Computed values

hydroxyl-terminated wurtzite ZnO(0001) with bridging OH at a surface density of 5.6 nm⁻², surface O atom (bonded to Zn, and to Sn of the adsorbate; 0.6 Å above the adsorbate-free surface's top heavy atom) beside the adsorbed product of the step O-SnCl3* + H2O → O-SnCl2(OH)* + HCl (earlier: SnCl4 binds at O-H and loses Cl as HCl), areal coverage of 0.92 per square nanometer by r2SCAN ΔSCF on r2SCAN+rVV10 geometries (remark: its lab check passed, but had no case like this; the slab has an unscreened polarization field; the product may have lower forms) → final-state (screening) contribution to the O 1s binding energy shift from the substrate line 0.08 eV